* MnMg₁₄CaO₁₆ (#123): r2SCAN+U (remark: without scattering by spins) lattice thermal conductivity along the a axis at 300 K from the Boltzmann transport equation with r2SCAN+U 18.75 W/(m K), b-axis lattice thermal conductivity κ_l at T = 300 K from Boltzmann transport theory at the r²SCAN+U level 18.75 W/(m K), lattice thermal conductivity along the c axis at 300 K (BTE, r2SCAN+U) 19.56 W/(m K), lattice thermal conductivity along the most conductive direction at 300 K (BTE, r2SCAN+U) 19.56 W/(m K), average lattice thermal conductivity of the isotopically pure crystal at 300 K (BTE, r2SCAN+U) 19.47 W/(m K)
* SrFeTeO6 (C2): r2SCAN+U (remark: without scattering by spins) lattice thermal conductivity along the a axis at 300 K from the Boltzmann transport equation with r2SCAN+U 7.53 W/(m K), b-axis lattice thermal conductivity κ_l at T = 300 K from Boltzmann transport theory at the r²SCAN+U level 7.18 W/(m K), lattice thermal conductivity along the c axis at 300 K (BTE, r2SCAN+U) 4.18 W/(m K), lattice thermal conductivity along the most conductive direction at 300 K (BTE, r2SCAN+U) 7.53 W/(m K), average lattice thermal conductivity of the isotopically pure crystal at 300 K (BTE, r2SCAN+U) 6.33 W/(m K)
* Mg30FeNbO32 (P4/mmm): r2SCAN+U (remark: without scattering by spins) lattice thermal conductivity along the a axis at 300 K from the Boltzmann transport equation with r2SCAN+U 18.90 W/(m K), b-axis lattice thermal conductivity κ_l at T = 300 K from Boltzmann transport theory at the r²SCAN+U level 18.53 W/(m K), lattice thermal conductivity along the c axis at 300 K (BTE, r2SCAN+U) 18.63 W/(m K), lattice thermal conductivity along the most conductive direction at 300 K (BTE, r2SCAN+U) 18.90 W/(m K), average lattice thermal conductivity of the isotopically pure crystal at 300 K (BTE, r2SCAN+U) 19.25 W/(m K)
* Li3Al2CrO6 (C2/m): r2SCAN+U (remark: without scattering by spins) lattice thermal conductivity along the a axis at 300 K from the Boltzmann transport equation with r2SCAN+U 18.29 W/(m K), b-axis lattice thermal conductivity κ_l at T = 300 K from Boltzmann transport theory at the r²SCAN+U level 17.11 W/(m K), lattice thermal conductivity along the c axis at 300 K (BTE, r2SCAN+U) 8.83 W/(m K), lattice thermal conductivity along the most conductive direction at 300 K (BTE, r2SCAN+U) 18.29 W/(m K), average lattice thermal conductivity of the isotopically pure crystal at 300 K (BTE, r2SCAN+U) 14.57 W/(m K)
* MoYO₃ (#62): r2SCAN+U (remark: without scattering by spins) lattice thermal conductivity along the a axis at 300 K from the Boltzmann transport equation with r2SCAN+U 2.08 W/(m K), b-axis lattice thermal conductivity κ_l at T = 300 K from Boltzmann transport theory at the r²SCAN+U level 2.07 W/(m K), lattice thermal conductivity along the c axis at 300 K (BTE, r2SCAN+U) 1.71 W/(m K), lattice thermal conductivity along the most conductive direction at 300 K (BTE, r2SCAN+U) 2.08 W/(m K), average lattice thermal conductivity of the isotopically pure crystal at 300 K (BTE, r2SCAN+U) 1.96 W/(m K)
* Rb2Cu9CdV6O26 (Pm): r2SCAN+U (remark: without scattering by spins) lattice thermal conductivity along the a axis at 300 K from the Boltzmann transport equation with r2SCAN+U 1.29 W/(m K), b-axis lattice thermal conductivity κ_l at T = 300 K from Boltzmann transport theory at the r²SCAN+U level 1.18 W/(m K), lattice thermal conductivity along the c axis at 300 K (BTE, r2SCAN+U) 0.67 W/(m K), lattice thermal conductivity along the most conductive direction at 300 K (BTE, r2SCAN+U) 1.29 W/(m K), average lattice thermal conductivity of the isotopically pure crystal at 300 K (BTE, r2SCAN+U) 1.05 W/(m K)
* Zn2Pd3O8 (C2/m): r2SCAN+U lattice thermal conductivity along the a axis at 300 K from the Boltzmann transport equation with r2SCAN+U 6.82 W/(m K), b-axis lattice thermal conductivity κ_l at T = 300 K from Boltzmann transport theory at the r²SCAN+U level 15.21 W/(m K), lattice thermal conductivity along the c axis at 300 K (BTE, r2SCAN+U) 17.16 W/(m K), lattice thermal conductivity along the most conductive direction at 300 K (BTE, r2SCAN+U) 17.58 W/(m K), phonon mean free path at 50% cumulative lattice thermal conductivity at 300 K (BTE, r2SCAN+U) 80.7 nm, average lattice thermal conductivity of the isotopically pure crystal at 300 K (BTE, r2SCAN+U) 13.42 W/(m K)
* VMg₁₄CaO₁₆ (#123): r2SCAN+U (remark: without scattering by spins) lattice thermal conductivity along the a axis at 300 K from the Boltzmann transport equation with r2SCAN+U 24.52 W/(m K), b-axis lattice thermal conductivity κ_l at T = 300 K from Boltzmann transport theory at the r²SCAN+U level 24.52 W/(m K), lattice thermal conductivity along the c axis at 300 K (BTE, r2SCAN+U) 24.12 W/(m K), lattice thermal conductivity along the most conductive direction at 300 K (BTE, r2SCAN+U) 24.52 W/(m K), average lattice thermal conductivity of the isotopically pure crystal at 300 K (BTE, r2SCAN+U) 25.04 W/(m K)
* wolframite-type gallium orthotantalate: r2SCAN+U lattice thermal conductivity along the a axis at 300 K from the Boltzmann transport equation with r2SCAN+U 9.91 W/(m K), b-axis lattice thermal conductivity κ_l at T = 300 K from Boltzmann transport theory at the r²SCAN+U level 6.91 W/(m K), lattice thermal conductivity along the c axis at 300 K (BTE, r2SCAN+U) 11.87 W/(m K), lattice thermal conductivity along the most conductive direction at 300 K (BTE, r2SCAN+U) 11.91 W/(m K), phonon mean free path at 50% cumulative lattice thermal conductivity at 300 K (BTE, r2SCAN+U) 38.6 nm, average lattice thermal conductivity of the isotopically pure crystal at 300 K (BTE, r2SCAN+U) 9.59 W/(m K)
* CdMnSnO4 (Imma): r2SCAN+U (remark: without scattering by electrons or spins) lattice thermal conductivity along the a axis at 300 K from the Boltzmann transport equation with r2SCAN+U 8.17 W/(m K), b-axis lattice thermal conductivity κ_l at T = 300 K from Boltzmann transport theory at the r²SCAN+U level 11.23 W/(m K), lattice thermal conductivity along the c axis at 300 K (BTE, r2SCAN+U) 8.50 W/(m K), lattice thermal conductivity along the most conductive direction at 300 K (BTE, r2SCAN+U) 11.23 W/(m K), average lattice thermal conductivity of the isotopically pure crystal at 300 K (BTE, r2SCAN+U) 9.40 W/(m K)
* Mg5VO6 (C2/m): r2SCAN+U (remark: without scattering by spins) lattice thermal conductivity along the a axis at 300 K from the Boltzmann transport equation with r2SCAN+U 32.74 W/(m K), b-axis lattice thermal conductivity κ_l at T = 300 K from Boltzmann transport theory at the r²SCAN+U level 28.56 W/(m K), lattice thermal conductivity along the c axis at 300 K (BTE, r2SCAN+U) 32.44 W/(m K), lattice thermal conductivity along the most conductive direction at 300 K (BTE, r2SCAN+U) 33.78 W/(m K), average lattice thermal conductivity of the isotopically pure crystal at 300 K (BTE, r2SCAN+U) 32.44 W/(m K)
* CuCd₂P₂O₈ (#2): r2SCAN+U (remark: without scattering by spins) lattice thermal conductivity along the a axis at 300 K from the Boltzmann transport equation with r2SCAN+U 3.98 W/(m K), b-axis lattice thermal conductivity κ_l at T = 300 K from Boltzmann transport theory at the r²SCAN+U level 4.05 W/(m K), lattice thermal conductivity along the c axis at 300 K (BTE, r2SCAN+U) 3.80 W/(m K), lattice thermal conductivity along the most conductive direction at 300 K (BTE, r2SCAN+U) 4.41 W/(m K), average lattice thermal conductivity of the isotopically pure crystal at 300 K (BTE, r2SCAN+U) 3.91 W/(m K)